First-principles data

compound, space group, functional, remark, energy of mixing from HfS2 and SnS2 in the P-3m1 structure [meV/atom]
SnHf₃S₈, P3̄m1, r2SCAN+D3(BJ), -, 46.26
SnHfS₄, P2/m, mBEEF, doubtful: it includes the strain energy of another functional's geometry, 56.32